Simulation summary

According to r2SCAN+rVV10, Ac<sub>2</sub>CCl<sub>2</sub> (R-3m) has a separation ΔE between the top valence band and the next lower band at the hole band edge of 0.26 eV, a minimum CB to CB+1 separation ΔE<sub>min</sub> around the CBM of 2.29 eV, a closest approach in energy of the top valence band to the next lower band around the VBM of 0.17 eV, a splitting between the spin-up and spin-down conduction band minima of 0.00 eV, an absolute VBM offset between spin channels of 0.00 eV and an average in-plane m<sub>e</sub>* of 0.47 m_e. At the r2SCAN level, In3O3(BO3) (R3) shows a separation ΔE between the top valence band and the next lower band at the hole band edge of 0.00 eV, a minimum CB to CB+1 separation ΔE<sub>min</sub> around the CBM of 3.70 eV and a closest approach in energy of the top valence band to the next lower band around the VBM of 0.00 eV.